Calculated properties

Within a mean-field microkinetic model on RPBE//rev-vdW-DF2 (worse than guessing on published processes), thermal ALD of Cu on Cu(111) from [Cu(iPr-amd)]2, then CH3CH2I, then H2 (doses: 10 Pa for 2 s then 100 Pa for 10 s then 100 Pa for 10 s, with 5 s purges, iPr-amd: N,N'-diisopropylacetamidinate) (remark: this model missed its lab check; the precursor already loosens a ligand as it lands; the model has no sink for the precursor's carbon, so any that stays limits growth; etching; that may be false, as this functional puts deposition too far uphill; etching may be this functional's error) is found to have a net Cu growth per cycle at 400 °C of -1.2 atoms/nm².